- GaAlO<sub>3</sub> (No. 155): DFT-PBEsol effective mass of electrons 0.31 m_e
- CoNi<sub>3</sub>Si<sub>8</sub> (No. 47), Si-site As (next to 4 Ni), 1 in 16: DFT-PBEsol energy of substitution 1.04 eV
- Ti<sub>3</sub>MoN<sub>2</sub>(100) surface (No. 44), 6.3 Å film: DFT-PBEsol workfunction 3.48 eV
- YAlGaN<sub>3</sub> (No. 9): DFT-PBE (remark: doubtful: it includes the strain energy of another functional's geometry) ΔH<sub>f</sub> -1.04 eV atom⁻¹
- InGaSb<sub>2</sub> (No. 5), Sb-site Se (site 1 of 6), 16.7% Se: DFT-PBE calculated E<sub>LUMO</sub> − E<sub>HOMO</sub> 0.000 eV
- YSc<sub>2</sub>InN<sub>4</sub> (No. 10), neutral In monovacancy, 32-atom cell: DFT (r2SCAN) (remark: doubtful: the moment doesn't fit the electron count, so bands are partly filled on this k-mesh) total spin magnetic moment of the cell 2.757 μ_B, largest on-site spin moment 0.251 μ_B
- HfZr<sub>2</sub>SiO<sub>8</sub> (No. 82), neutral O monovacancy (4-fold site), 24-atom cell: PBE0@PBE calculated max. energy gap near E<sub>F</sub> 4.199 eV, calculated E<sub>LUMO</sub> − E<sub>HOMO</sub> 4.199 eV
- potassium fluoride(001) surface (No. 225), 16.3 Å film: DFT-PBEsol (remark: doubtful: it includes the strain energy of another functional's geometry) surface energy 0.21 J m-2